First-principles data

* reaction CN* → C* + N* on Ir(111) precovered with 7.8 CH per nm², in-plane cell area 1.03 nm²: harmonic transition-state theory on r²SCAN+rVV10//rev-vdW-DF2 (remark: the same calculation in rev-vdW-DF2 missed its lab check on clean surfaces' barriers; the barrier may be too high, as the path starts above the reactants' lowest state) log10 k$_{fwd}$ (s⁻¹) at 200 °C -21.0, log10 k$_{fwd}$ (s⁻¹) at 300 °C -15.3, log10 k$_{fwd}$ (s⁻¹) at 400 °C -11.2, log10 of the reverse rate constant in s⁻¹ at 300 °C, per site at unit coverages -4.5